DFT results

NbNS [R-3m, no. 166] / HSE06 / total magnetic moment per atom 0.00 Bohr magnetons per atom
2H-VTe2, temperature: 300 / Boltzmann equation in r²SCAN+D4 / r2SCAN+vdW average phonon linewidth-to-frequency ratio at 300 K 1.0 % / fraction of the phonon thermal conductivity carried by interband tunneling at 300 K (r2SCAN BTE) 0.00 %
titanium vanadium oxide (Ti3V2O11) [C2, no. 5] / r²SCAN+U / mean atomic volume 11.6 Å^3/atom
SnWO4 [P213] / QSGW with the vertex / bandgap E_g (QSGW + vertex) 6.21 eV / minimum direct band gap from QSGW with vertex corrections 6.21 eV; vs experiment: band gap 2.7 eV (β (cubic), direct, approximate), optical gap 2.91 eV (β, powder, microcubes)
niobium germanide (Nb19Ge5) [P-3, no. 147], (10-12) surface / r2SCAN / E_surf 2.28 J m-2
RaBa11Te4O24 [I4_1/a, no. 88] / r²SCAN+rVV10 / formation enthalpy -2.56 eV/atom
HgInPb3Bi intermetallic [P-6, no. 174] / LDA / formation enthalpy 0.03 eV/atom
NaCoGeO4 [P2_1/m, no. 11] / r2SCAN / total magnetic moment per atom 0.00 Bohr magnetons per atom
cobalt beryllium boride (Co2Be6B) [P-62m, no. 189], (11-20) surface / r2SCAN (remark: perhaps lowered by a distortion) / E_surf 1.78 J m-2
thallium copper sulfide (TlCu3S2) [Pbcn, no. 60] / AMSET without the carriers' screening of phonons (r²SCAN's bands fitted to HSE06's, with spin-orbit coupling) / ratio of POP to total scattering rate for holes in the pristine crystal at T = 900 K 95 % / AMSET peak σS² along the most favorable axis divided by σS² along the least favorable axis at equal p-type doping and 900 K 12.0 / p-type PF_max (AMSET, best axis, 900 K) 20.5 μW/(cm K²) / AMSET-predicted p-type electrical conductivity at a carrier density of 10¹⁹ cm⁻³ and T = 900 K 8 S/cm / hole mobility at p = 10¹⁹ cm⁻³ and 900 K (AMSET) 5 cm² V⁻¹ s⁻¹
ordered W0.75Mo0.25Te2 [P6_3/mmc, no. 194], temperature: 900, bands: hse06, carriers: electrons, doping: 19 / phonons at Γ and the response to a field (r²SCAN+rVV10) / static dielectric constant used in AMSET 15.5 / effective polar phonon energy 28 meV
silver platinum oxide (Ag2PtO3) [C2/m, no. 12], (100) surface / r2SCAN / E_surf 0.65 J m-2
TiSiSe3 [C2/m] / r²SCAN+rVV10 / mean atomic volume 22.9 Å^3/atom
Ti2O2Te [C2] / Meep, on r²SCAN+U / wire-grid extinction ratio (ER) at λ = 365 nm 14.1 dB / transmission of the wire grid at 365 nm 73 %
LiLu2AgMg8S12 [P2/m] / r2SCAN / total magnetic moment per atom 0.00 Bohr magnetons per atom
ordered CaZr0.25Ti0.75SiO5 [P-1, no. 2] / PBE0 / theoretical band gap in the presence of spin-orbit coupling 5.66 eV / ΔE vs. competing phases 8 meV per atom
lead selenide (PbSe2) [I4/mcm, no. 140] / r²SCAN with spin-orbit coupling / E_inv (r2SCAN, negative for inverted bands) 0.90 eV
Ca4CoHf5Ti5TaO28 [P1, no. 1] / DD-r²SCANH with spin-orbit coupling / excess of the smallest direct bandgap over the fundamental bandgap at the DD-r2SCANH level 0.02 eV
TiNb [Cmmm] / r2SCAN / maximum magnetic moment on an individual atom 0.81 μB / saturation magnetization 0.38 T / absolute value of the spin polarization at E_F 19 % / magnetic energy difference ΔE = E_other − E_FM (lowest-energy other order) 8 meV per magnetic atom
ZnAl3SiN5 [P1, no. 1] / r2SCAN / theoretical band gap 4.01 eV
titanium oxide (Ti3O4) [C2/m, no. 12] / r²SCAN+U / theoretical smallest valence-to-conduction band separation at the same k-point 0.75 eV
tungsten molybdenum oxide (WMo2O6) [Pbcn, no. 60] / r²SCAN+U with independent particles and r²SCAN+U's gap, at long wavelengths / Δn(ω→0) in the IPA 0.046 / static refractive index in the independent-particle approximation 2.64
BaCdSiO4 [Ama2] / r2SCAN / ρ 5.17 g/cm^3 / ΔE vs. competing phases 52 meV per atom / cohesive energy per atom 5.37 eV/atom
rubidium copper oxide (RbCu3O2) [P-3m1, no. 164], temperature: 600, bands: hse06, doping: 21 / Boltzmann transport at a constant relaxation time (r²SCAN's bands fitted to HSE06's, with spin-orbit coupling) / thermoelectric power for 10²¹ electrons/cm³ at 600 K assuming a constant relaxation time -124 uV/K / electron conductivity effective mass at n = 10²¹ cm⁻³ and 600 K 1.20 m0 / Fermi surface complexity factor at an electron concentration of 10²¹ cm⁻³ and 600 K 2.7 / power factor S²σ at optimal electron doping at 600 K for a relaxation time of 10 fs 36.0 μW/(cm K²) / best-axis power factor S²σ at optimal electron doping at 600 K for a relaxation time of 10 fs 40.6 μW/(cm K²) / n-type PF_best/PF_worst at 600 K and the optimal doping for the best axis 1.4